| formula | symmetry | case | method | result |
|---|---|---|---|---|
| alpha-cristobalite SiO2 | P43212 | neutral H interstitial, 24-atom cell | GGA-PBE | net spin moment of the cell 1 μB; largest spin moment on one atom 0.825 μB |
| Fe2RhCo | Cmcm | - | MACE-MPA-0 (machine-learned potential) | bulk modulus 207 GPa |